Computed values

vdW-DF2 gives C15 MgCu₂ a density of states N(E) averaged over approximately EF ± 0.4 eV of 0.360 states/eV per atom.
GGA-PBE predicts that the (11-20) facet of nickeline (nickel monoarsenide) (9.1 Å film) has a density of states N(E) averaged over approximately EF ± 0.4 eV of 0.579 states/eV per atom.
GGA-PBEsol gives a neutral N vacancy (site 2 of 4) in Ga4AlN4P (R3m) (30-atom cell) a density of states N(E) averaged over approximately EF ± 0.4 eV of 0.159 states/eV per atom.
GGA-PBEsol gives Ge substituting for Si in ZrCuSiAs (P4/nmm) (under +2% of biaxial strain in the (001) plane (on the ordered crystal's own axes), 25% Ge) a density of states N(E) averaged over approximately EF ± 0.4 eV of 0.216 states/eV per atom.